Simulation summary

compound & space group & case & method & remark & result \\
\hline
triclinic C10H12As2O4 & P-1 & - & PBEsol+D3(BJ) & - & calculated lowest direct bandgap 4.011 eV \\
tetragonal Cr3Pt2Pd5 & P4/mmm & - & PET-OMat-S (machine-learned potential) & - & G_H 81.11 GPa; Young's modulus (Voigt–Reuss–Hill average) 208.1 GPa; elastic modulus C11 318.6 GPa; elastic modulus C12 60.38 GPa; elastic modulus C13 114.5 GPa; elastic modulus C33 222.9 GPa \\
hexagonal Hf2MnCo3 & P63/mmc & - & LDA & not the ground state; doubtful & average volume per atom 12.7 Å³/atom \\
MgPb3SnS5 & R3m & - & GGA-PBEsol & - & E_f -0.68 eV/atom \\
monoclinic Al6NP3As2 & Pm & - & MACE-MPA-0+D3(BJ) (machine-learned potential) & - & B_0 100 GPa \\
monoclinic Pt5PdS12 & C2/m & - & r2SCAN+D3(BJ) & - & minimum distance from Pd to its nearest neighbors 2.389 Å; largest Pd–ligand distance in the first coordination shell 2.389 Å \\
NaCuBrI & P3m1 & on the lattice of AgCuBrI & GGA-PBEsol & without LO-TO splitting & ω_max(Γ) 219 cm^-1 \\
Au5Zn3 & P4/mmm & +1% biaxial strain in the (001) plane & r²SCAN & - & average volume per atom 16.2 Å³/atom \\